Crystal; Case; Functional; Remark; Average length of the stretching bonds [Å]; Cartesian spring constant between the bonded atoms along the internuclear axis [eV/Å²]; Share of the assigned vibration in the band [%]
a-SiO2 (4.1 OH/nm²); "band of the Hf-N stretch of N bonded to two C and Hf (mixed with the N-C stretch of CH3 bonded to N; one mode per cell) at the reacting site before the step (O)2Hf(NEtMe)2* + H2O → (O)2Hf(NEtMe)(OH)* + HNEtMe (earlier: Hf(NEtMe)4 binds at O-H and loses NEtMe as HNEtMe, then the grafted group loses NEtMe as HNEtMe to another O-H), 1.5 nm² cell"; r2SCAN+rVV10; one small patch, and a learned potential made the glass; 2.024; 18.8; 35